Calculated properties

crystal, symmetry, functional, "bulk resistivity × MFP, directional mean [10⁻¹⁶ Ω m²]", ρ_0λ within the basal plane [10⁻¹⁶ Ω m²], out-of-plane (c-axis) ρλ product [10⁻¹⁶ Ω m²], Poisson's ratio (Hill), polycrystalline longitudinal sound velocity [km s⁻¹], v_t (polycrystal) [km s⁻¹]
Hf2MoCu, P4/mmm, DFT (PBEsol), 8.957, 8.438, 10.21, 0.329, 4.232, 2.135